Calculated properties

Task: estimate the ωB97X-D3(BJ) result for the product complex of the gas-phase ligand exchange SiHCl3 + In(CH3)3 → SiHCl2CH3 + In(CH3)2Cl (singlet).
Answer: Si-Cl distance (bond that the reaction breaks) 3.48 Å, Si-Cl Mayer bond order (bond that the reaction breaks) 0.05, In-C distance (bond that the reaction breaks) 4.72 Å, In-C Mayer bond order (bond that the reaction breaks) 0.00, Si-C distance (bond that the reaction forms) 1.84 Å and Si-C Mayer bond order (bond that the reaction forms) 1.19

Task: estimate the ωB97X-D3(BJ) result for the activated complex through which RuCl4 and SiH2I2 exchange ligands in the gas phase to form RuCl3I and SiH2ClI (via the spin-singlet route).
Answer: Si-Cl distance (forming bond) 2.30 Å and Si-Cl Mayer bond order (forming bond) 0.65

Q: What does ωB97X-D3(BJ) give for the reactant complex of the gas-phase silylation PtCl2(CO)2 + Si2Cl6 → Pt(SiCl3)Cl(CO)2 + SiCl4 (singlet)?
A: The Si-Cl distance (bond that the reaction forms) is 5.38 Å and the Si-Cl Mayer bond order (bond that the reaction forms) is 0.00.

Q: What does ωB97X-D3(BJ) give for the reactant complex of the gas-phase ligand exchange RhCl3 + Si(CH3)3(N(CH3)2) → Rh(N(CH3)2)Cl2 + SiCl(CH3)3 (singlet)?
A: The Si-Cl distance (bond that the reaction forms) is 3.57 Å and the Si-Cl Mayer bond order (bond that the reaction forms) is 0.03.

Task: estimate the ωB97X-D3(BJ) result for the gas-phase protolysis SiHCl3 + PH3 → PH2SiHCl2 + HCl.
Answer: Si-Cl distance (reacting bond in the first reactant) 2.03 Å, Si-Cl Mayer bond order (reacting bond in the first reactant) 1.22, Hirshfeld charge on the Si in the first reactant 0.35 e, H-P distance (reacting bond in the second reactant) 1.42 Å and H-P Mayer bond order (reacting bond in the second reactant) 0.98

Q: What does ωB97X-D3(BJ) give for the saddle point for the gas-phase SiCl(CH3)3 + CH3SH → Si(CH3)3(SCH3) + HCl protonolysis reaction (via the spin-singlet route)?
A: The Si-Cl distance (breaking bond) is 2.60 Å, the Si-Cl Mayer bond order (breaking bond) is 0.51, the H-S distance (breaking bond) is 1.36 Å, the H-S Mayer bond order (breaking bond) is 0.89, the Si-S distance (forming bond) is 2.36 Å and the Si-S Mayer bond order (forming bond) is 0.68.

Task: estimate the ωB97X-D3(BJ) result for the oxidative addition Mo(C6H6)(CO)2(g) + SiH2Cl2(g) → Mo(SiH2Cl)(C6H6)Cl(CO)2(g) (remark: the path may end in a higher isomer of the product).
Answer: Si-Cl distance (broken bond, in the product) 4.62 Å, Si-Cl Mayer bond order (broken bond, in the product) 0.00, Mo-Si distance (new bond in the product) 2.51 Å, Mo-Si Mayer bond order (new bond in the product) 0.86, Mo-Cl distance (new bond in the product) 2.47 Å and Mo-Cl Mayer bond order (new bond in the product) 0.96

Q: What does ωB97X-D3(BJ) give for the gas-phase oxidative addition NbCp(CO)3 + SiH2Cl2 → Nb(SiH2Cl)CpCl(CO)3?
A: The Si-Cl distance (broken bond, in the product) is 2.86 Å, the Si-Cl Mayer bond order (broken bond, in the product) is 0.06, the Nb-Si distance (new bond in the product) is 2.61 Å, the Nb-Si Mayer bond order (new bond in the product) is 0.85, the Nb-Cl distance (new bond in the product) is 2.50 Å and the Nb-Cl Mayer bond order (new bond in the product) is 1.02.

Task: estimate the ωB97X-D3(BJ) result for the activated complex through which CoCl2 and SiH(CH3)3 exchange ligands in the gas phase to form CoHCl and SiCl(CH3)3 (quartet path).
Answer: Si-Cl distance (forming bond) 2.47 Å and Si-Cl Mayer bond order (forming bond) 0.49

Q: What does ωB97X-D3(BJ) give for an intermediate of the gas-phase ligand exchange IrCl(CO)3 + SiH(CH3)3 → IrH(CO)3 + SiCl(CH3)3 (singlet, whose only reacting bonds are the old Ir-Cl and the new Ir-H)?
A: The Si-Cl distance (bond that the reaction forms) is 3.22 Å and the Si-Cl Mayer bond order (bond that the reaction forms) is 0.08.

Q: What does ωB97X-D3(BJ) give for the encounter complex for gas-phase conversion of NbH2Cl3 and SiH4 into NbH3Cl2 and SiH3Cl by ligand exchange (spin singlet)?
A: The Si-Cl distance (bond that the reaction forms) is 3.21 Å and the Si-Cl Mayer bond order (bond that the reaction forms) is 0.05.